DFT results

| compound | symmetry | case | method | remark | result |
|---|---|---|---|---|---|
| rhombohedral BaTiO3 | No. 160 | Mn_{Ba} center | r2SCAN meta-GGA | - | Q_Bader(Mn), q = +4 2.05 e; Q_Bader(Mn), q = +1 1.70 e |
| lone Cr adatom on stepped Rh(111) at the B step (triangular microfacet) | - | - | DFT (PBEsol) | the same calculation in r2SCAN+rVV10 missed its lab check on metal adatoms | E_ad at the lower side of the step edge (isolated-atom reference, negative = stable) -4.348 eV |
| monoclinic HfO2 | - | (S_{O}–H_{i}) defect complex, 3-coordinate O site, mean O–Hf bond length 2.08 Å, spin-only moments 1 μB (charge +2) and 0 μB (charge +1) | DD-r2SCAN | it has rearranged away from the named sites; one charge is never the lowest (negative U); the host also self-traps holes; such values missed their lab check | photon energy of vertical emission on hole capture at charge +1, if radiative 0.64 eV; vertical photoionization energy for hole emission from charge state +2 3.29 eV |
| non-crystalline In–Ga–Zn oxide with [In]:[Ga]:[Zn] = 3:2:1 | - | O atom (bonded to 2 In, 1 Ga and 1 Zn; 2.47 Å from the defect) at interstitial H (charge +1; as a hydroxyl; nearest metals Ga at 2.4 Å, Ga at 2.6 Å, Ga at 2.6 Å, In at 2.6 Å and In at 2.9 Å) | HSE06 on r2SCAN geometries | such values missed their lab check; a learned potential made the glass | ¹⁷O quadrupolar coupling constant C_Q 2.93 MHz |
| aqueous-phase conversion of [Ta(C2H3O2)(OH)5]⁻ to [TaO(C2H3O2)2(OH)2(H2O)]⁻ by C2H4O2 with release of H2O | - | ligand, in any protonation state: acetate | PBE0-D3(BJ)/SMD//B3LYP-D4 with no outer waters | not checked against measurements, and ωB97M-V/SMD's mean absolute error on binding constants is 9.3 log units | log K value for the reaction at 25 °C 2.9 |
| amorphous In-Zn oxide (In:Zn = 2:1) | - | In atom (bonded to 6 O; 3.91 Å from the defect) at an O vacancy with one H 3.3 Å away (charge -1; as H on metal; the missing O was bonded to 3 In and 1 Zn; the metals nearest to the vacant site are In at 1.8 Å, In at 1.9 Å, In at 2.0 Å, In at 3.4 Å and In at 3.5 Å) | LAK on r2SCAN geometries | such values missed their lab check, which had only other elements; a learned potential made the glass; metals trap two of the electrons, and in HSE06 such forms are almost never as stable as charge +1 | ¹¹⁵In quadrupolar coupling constant C_Q -162 MHz |
| bilayer of GaSe-type In2SSe (Se-In-In-S from the bottom) on GaSe-type In2SSe (S-In-In-Se from the bottom) with its upper layer shifted 5/6 of the cell's long diagonal from AbbA AccA stacking | - | sites lettered from the bottom, anions in capitals, AbbA BaaB is at 1/3 | r2SCAN+rVV10 | not checked against measurements | ΔE relative to AbbA BaaB stacking 50.86 meV per unit cell; interlayer spacing d (between the facing atomic planes) 3.565 Å |
| rutile TiO2 | P42/mnm | Fe on Ti's site, net spin 3 μB at charge +1 and 4 μB at charge 0 | r2SCAN meta-GGA | one charge is never the lowest (negative U); the spin is unsure; depends on the cell's size; the host also self-traps holes; from an extrapolated curve; such barriers missed their lab check, and real ones can be far lower | nonradiative hole capture barrier in the Marcus approximation, charge state 0 before capture 0.08 eV |